Calculated properties

formula; symmetry; method; bulk modulus K [GPa]
Hg3O(AsO4); P2_1/c, monoclinic; DFT (r2SCAN); 44
Ni2RhO6; P4_2/mnm, tetragonal; DFT (r2SCAN); 235
WNi5Cu3; Amm2, orthorhombic; DFT (r2SCAN); 216
Mn2Fe2BSb2; I4/m, tetragonal; DFT (r2SCAN); 86
Sn3I4Br2; Fdd2, orthorhombic; r2SCAN+rVV10; 13
Ba7Zn2In4Sn6Br2; R3m, rhombohedral; r2SCAN+rVV10; 33
2H-barium manganite; P6_3/mmc, hexagonal; r2SCAN+U; 93
KSr3Ir8; R32, rhombohedral; DFT (r2SCAN); 102
MoPO4; Cmcm, orthorhombic; DFT (r2SCAN); 102
CsLiAl2Te2S2; C2/m; r2SCAN+rVV10; 16
Hf2Zr4Fe9Co3; P-3m1, trigonal; DFT (r2SCAN); 147
WTe; P6_3/m, hexagonal; r2SCAN+rVV10; 32
α-LiGaO2; R-3m; DFT (r2SCAN); 141
Ca16Pt7; Fm-3m; DFT (r2SCAN); 36
SmPt4B; P6/mmm, hexagonal; DFT (r2SCAN); 201
Ti7Pt8AlSi8; F-43m, cubic; DFT (r2SCAN); 178
MgInBO4 warwickite; -; DFT (r2SCAN); 180
InGaS3; Pnnm; r2SCAN+rVV10; 39
La4AcNi2Pd2In; P2/m, monoclinic; DFT (r2SCAN); 59
Bi14SnTcAs8S12; P3m1, trigonal; r2SCAN+rVV10; 40
YPt2Al; P6_3/mmc, hexagonal; DFT (r2SCAN); 137
CaY3BiSi3O13; P-3, trigonal; DFT (r2SCAN); 135
NiTi4Te8; P3m1, trigonal; DFT (r2SCAN); 41
Fe2Rh3Pd; P4/mmm, tetragonal; DFT (r2SCAN); 218
Sr2Ca2Be3(SO4)F12; P-4, tetragonal; r2SCAN+rVV10; 93
TiNbCoNiSi2; Pmc2_1, orthorhombic; DFT (r2SCAN); 210
GaTaO4; C2/m; DFT (r2SCAN); 198
Nb3O4(PO4)2F; P2_1/c, monoclinic; r2SCAN+rVV10; 68
MgNi2O4; Imma, orthorhombic; r2SCAN+U; 152
Ti2W7N10; Pm, monoclinic; DFT (r2SCAN); 342
Ca3La2Ni7; P-3m1, trigonal; r2SCAN+rVV10; 49
Ti3Ni; P4_2/nbc, tetragonal; DFT (r2SCAN); 136